At the r²SCAN+rVV10 level, ZrSc4Sb5 in Immm shows a real part ε1 of the complex permittivity for 633 nm light of 9.5 and an Im(ε) at 633 nm of 15.
According to r2SCAN, Zn2Pd8Si in Immm has a real part ε1 of the complex permittivity for 633 nm light of -9.6 and an Im(ε) at 633 nm of 21.
According to r2SCAN, Cu2Rh3Y in P6/mmm has a real part ε1 of the complex permittivity for 633 nm light of -13 and an Im(ε) at 633 nm of 25.
At the r2SCAN level, Pd4CuAg3 in I4/mmm shows a real part ε1 of the complex permittivity for 633 nm light of -7.6 and an Im(ε) at 633 nm of 15.
According to r2SCAN, Pt2LaGe2 in P2_1/m has a real part ε1 of the complex permittivity for 633 nm light of -3.0 and an Im(ε) at 633 nm of 13.
At the r2SCAN level, Ti4PdS8 in R-3m shows a real part ε1 of the complex permittivity for 633 nm light of 5.9 and an Im(ε) at 633 nm of 9.1.
At the r²SCAN+rVV10 level, Ni3CaBa in P3m1 shows a real part ε1 of the complex permittivity for 633 nm light of -3.3 and an Im(ε) at 633 nm of 11.
At the r2SCAN level, Nb3Ag2TeSe6 in Amm2 shows a real part ε1 of the complex permittivity for 633 nm light of 10 and an Im(ε) at 633 nm of 9.7.